Calculated properties

formula & space group & system & functional & remark & result & observed \\
\hline
Co$_{2}$IN & P3m1 & - & PBEsol & doubtful & cell volume per atom 15 Å^3/atom & - \\
AlCuSe$_{4}$Si & I$\bar{4}$ & biaxially strained by +3% in the (001) plane & PBE & - & lowest ω$_{opt}$(Γ) (< 0 if imaginary) 67.89 1/cm & - \\
AsAuO$_{7}$P$_{2}$ & C2 & - & MACE-MPA-0 (machine-learned potential) & - & lowest ω$_{opt}$(Γ) (< 0 if imaginary) -40.21 1/cm & - \\
ZnSiCl6 & R-3 & - & PBE & doubtful & m$_{h}$* (harmonic average over directions) 2.188 mₑ & - \\
ordered SrW$_{0.5}$Mo$_{0.5}$O$_{3}$ & Fm$\bar{3}$m & - & r2SCAN & doubtful & electron spin polarization in an energy window around E$_{F}$ -49.52 % & - \\
ordered Mg$_{0.4}$Zn$_{0.6}$O & Imm2 & - & LDA & doubtful: it includes the strain energy of another functional's geometry & formation energy -2.2 eV/atom & - \\
ordered Cd$_{0.5}$Zn$_{0.5}$S & P3m1 & - & PBE & - & calculated min. direct gap 1.237 eV & - \\
rutile-type O$_{2}$Si & - & - & PBE & - & electron band mass 0.43 mₑ & O2Si (amorphous): electron mass 0.5 m_e (film, tunnelling effective mass, thermally grown thin oxide, Fowler-Nordheim tunnelling) \\